Calculated properties

V<sub>5</sub>W<sub>4</sub>Ru, (101) thin film, approx. thickness: 9 Å, orientation: {510} (parent cubic basis) by PBEsol => density of states within about 0.2 eV of the Fermi energy 0.991 states/eV per atom
CrIr<sub>5</sub> (110) [P4/mmm], 5.7-Å-thick slab by r2SCAN+rVV10 => density of states within about 0.2 eV of the Fermi energy 1.182 states/eV per atom, spin polarization P close to the Fermi level 6.77 %, maximum local spin moment 3.282 μB
Hf<sub>2</sub>TiIrO<sub>8</sub>, (010) thin film, film thickness ca. 10 Å, Miller indices {110} in the underlying tetragonal lattice, Se substitution at the outermost O positions by HSE06 (remark: doubtful) => density of states within about 0.2 eV of the Fermi energy 0.183 states/eV per atom
AuCu2Zn [Pmmm], (110) surface, 4.4 Å film by r2SCAN (remark: doubtful) => density of states within about 0.2 eV of the Fermi energy 0.356 states/eV per atom